Ag1 Se1 Te1 Y1 (P21) | r²SCAN+rVV10 | √⟨u_a²⟩ of Ag at 298 K: 0.180 angstrom | rms displacement of Ag along the b axis at 298 K: 0.150 angstrom | rms thermal displacement of Ag atoms parallel to c at 298 K: 0.149 angstrom | √⟨u_a²⟩ of Y at 298 K: 0.103 angstrom | rms displacement of Y along the b axis at 298 K: 0.103 angstrom | rms thermal displacement of Y atoms parallel to c at 298 K: 0.105 angstrom